HISS+SOC predicts that Na2HfWO6 in R-3 has an elastic constant C33 of 255.8 GPa, an elastic constant C44 of 34.48 GPa, a Poisson's ratio (Hill average) of 0.316, a longitudinal speed of sound in a polycrystal of 5.692 km/s, a transverse speed of sound in a polycrystal of 2.952 km/s and an elastic Debye temperature of 431.5 K.
PBEsol predicts that Ta4GeSiN2 in P-6m2 has an elastic constant C33 of 344.6 GPa, an elastic constant C44 of 174.9 GPa, a Poisson's ratio (Hill average) of 0.344, a longitudinal speed of sound in a polycrystal of 5.156 km/s, a transverse speed of sound in a polycrystal of 2.516 km/s and an elastic Debye temperature of 353.2 K.
PBEsol predicts that Nb2GaSb3 in P-4m2 has an elastic constant C33 of 276.5 GPa, an elastic constant C44 of 79.88 GPa, a Poisson's ratio (Hill average) of 0.226, a longitudinal speed of sound in a polycrystal of 5.285 km/s, a transverse speed of sound in a polycrystal of 3.145 km/s and an elastic Debye temperature of 382.3 K.
r2SCAN predicts that Sc2PAs in R-3m has an elastic constant C33 of 167.3 GPa, an elastic constant C44 of 76.69 GPa, a Poisson's ratio (Hill average) of 0.226, a longitudinal speed of sound in a polycrystal of 6.665 km/s, a transverse speed of sound in a polycrystal of 3.964 km/s and an elastic Debye temperature of 483.8 K.
PBEsol predicts that Ba2Sr2Cd4Si3Ge in I4mm has an elastic constant C33 of 68.84 GPa, an elastic constant C44 of 24.80 GPa, a Poisson's ratio (Hill average) of 0.237, a longitudinal speed of sound in a polycrystal of 3.785 km/s, a transverse speed of sound in a polycrystal of 2.223 km/s and an elastic Debye temperature of 246.9 K.
r2SCAN predicts that EuGe2-type CaSi2 has an elastic constant C33 of 77.82 GPa, an elastic constant C44 of 44.01 GPa, a highest zone-centre vibration of the computed cell of 439.2 cm⁻¹, a Poisson's ratio (Hill average) of 0.248, a longitudinal speed of sound in a polycrystal of 6.899 km/s and a transverse speed of sound in a polycrystal of 3.995 km/s.
PBEsol predicts that LaIrNi in P-6m2 has an elastic constant C33 of 153.0 GPa, an elastic constant C44 of 33.86 GPa, a Drude plasma energy (mean over directions) of 1.672 eV, a Drude plasma energy (in the basal plane) of 1.509 eV, a Drude plasma energy (along c) of 1.958 eV and a resistivity times mean free path, ρλ (mean over directions) of 52.93 10⁻¹⁶ Ω m².
PBEsol predicts that LiCu2P2 in I4/mmm has an elastic constant C33 of 221.8 GPa, an elastic constant C44 of 42.79 GPa, a Poisson's ratio (Hill average) of 0.327, a longitudinal speed of sound in a polycrystal of 5.781 km/s, a transverse speed of sound in a polycrystal of 2.933 km/s and an elastic Debye temperature of 406.8 K.
PBEsol gives Nb8V in I4/mmm an elastic constant C33 of 268.7 GPa, an elastic constant C44 of 16.57 GPa, a Poisson's ratio (Hill average) of 0.422, a longitudinal speed of sound in a polycrystal of 5.081 km/s, a transverse speed of sound in a polycrystal of 1.869 km/s and an elastic Debye temperature of 245.6 K.
PBEsol gives AuAl4Si in P4/mmm an elastic constant C33 of 146.3 GPa, an elastic constant C44 of 51.25 GPa, a Poisson's ratio (Hill average) of 0.302, a longitudinal speed of sound in a polycrystal of 5.524 km/s, a transverse speed of sound in a polycrystal of 2.942 km/s and an elastic Debye temperature of 374.2 K.
PBEsol predicts that KInRuH6 in P312 has an elastic constant C33 of 48.37 GPa, an elastic constant C44 of 2.31 GPa and a Poisson's ratio (Hill average) of 0.370.
PBEsol gives Y3LiNiCuAl3 in P-6 an elastic constant C33 of 113.9 GPa, an elastic constant C44 of 46.16 GPa, a Poisson's ratio (Hill average) of 0.299, a longitudinal speed of sound in a polycrystal of 5.088 km/s, a transverse speed of sound in a polycrystal of 2.725 km/s and an elastic Debye temperature of 339.9 K.
PBEsol predicts that Re3Ru5 in P-6m2 has an elastic constant C33 of 719.0 GPa, an elastic constant C44 of 214.1 GPa, a Poisson's ratio (Hill average) of 0.254, a longitudinal speed of sound in a polycrystal of 6.390 km/s, a transverse speed of sound in a polycrystal of 3.672 km/s and an elastic Debye temperature of 506.4 K.
PBEsol predicts that Al4PAs2Sb in P-4m2 has an elastic constant C33 of 101.4 GPa, an elastic constant C44 of 47.22 GPa, a Poisson's ratio (Hill average) of 0.274, a Vickers hardness (empirical estimate) of 5.617 GPa, a longitudinal speed of sound in a polycrystal of 5.761 km/s and a transverse speed of sound in a polycrystal of 3.214 km/s.
HSE06 predicts that HfNi4 in I4/m has an elastic constant C33 of 231.7 GPa, an elastic constant C44 of 82.89 GPa, a Poisson's ratio (Hill average) of 0.382, a longitudinal speed of sound in a polycrystal of 4.756 km/s, a transverse speed of sound in a polycrystal of 2.079 km/s and an elastic Debye temperature of 302.6 K.
PBEsol gives Pd4Mg3Al in I4/mmm an elastic constant C33 of 124.5 GPa, an elastic constant C44 of 72.07 GPa, a Poisson's ratio (Hill average) of 0.384, a longitudinal speed of sound in a polycrystal of 4.661 km/s, a transverse speed of sound in a polycrystal of 2.024 km/s and an elastic Debye temperature of 275.3 K.
PBEsol gives Mg3Al2Se6 in R3 an elastic constant C33 of 67.56 GPa, an elastic constant C44 of 13.96 GPa, a Poisson's ratio (Hill average) of 0.306, a longitudinal speed of sound in a polycrystal of 3.900 km/s, a transverse speed of sound in a polycrystal of 2.061 km/s and an elastic Debye temperature of 231.3 K.
LDA gives NiAgAl4 in P4/mmm an elastic constant C33 of 147.7 GPa, an elastic constant C44 of 53.54 GPa, a Poisson's ratio (Hill average) of 0.314, a longitudinal speed of sound in a polycrystal of 6.018 km/s, a transverse speed of sound in a polycrystal of 3.132 km/s and an elastic Debye temperature of 413.7 K.
PBEsol gives Ti4SnC2Se in P-6m2 an elastic constant C33 of 301.0 GPa, an elastic constant C44 of 121.6 GPa, a Poisson's ratio (Hill average) of 0.216, a longitudinal speed of sound in a polycrystal of 7.001 km/s, a transverse speed of sound in a polycrystal of 4.214 km/s and an elastic Debye temperature of 578.3 K.
rVV10 gives SrPbCu2O2Te2 in P3m1 an elastic constant C33 of 66.53 GPa, an elastic constant C44 of 16.11 GPa, a Poisson's ratio (Hill average) of 0.407, a longitudinal speed of sound in a polycrystal of 3.239 km/s, a transverse speed of sound in a polycrystal of 1.282 km/s and an elastic Debye temperature of 151.9 K.
PBEsol gives HfTiInN in P-3m1 an elastic constant C33 of 269.4 GPa, an elastic constant C44 of 99.81 GPa, a Poisson's ratio (Hill average) of 0.233, a longitudinal speed of sound in a polycrystal of 5.424 km/s, a transverse speed of sound in a polycrystal of 3.201 km/s and an elastic Debye temperature of 425.6 K.
PBEsol+D3 predicts that Sr2CaSbBr3 in P4/mmm has an elastic constant C33 of 91.11 GPa, an elastic constant C44 of 11.13 GPa, a Poisson's ratio (Hill average) of 0.253, a longitudinal speed of sound in a polycrystal of 3.766 km/s, a transverse speed of sound in a polycrystal of 2.165 km/s and an elastic Debye temperature of 220.5 K.
PBEsol gives BaLaCu2Ge2 in P4mm an elastic constant C33 of 49.09 GPa, an elastic constant C44 of 18.55 GPa, a Drude plasma energy (mean over directions) of 2.785 eV, a Drude plasma energy (in the basal plane) of 3.322 eV, a Drude plasma energy (along c) of 1.097 eV and a resistivity times mean free path, ρλ (mean over directions) of 27.68 10⁻¹⁶ Ω m².
HSE06 predicts that SrMgAu2Si2 in P-3m1 has an elastic constant C33 of 92.50 GPa, an elastic constant C44 of 33.09 GPa, a Poisson's ratio (Hill average) of 0.268, a longitudinal speed of sound in a polycrystal of 4.212 km/s, a transverse speed of sound in a polycrystal of 2.371 km/s and an elastic Debye temperature of 287.9 K.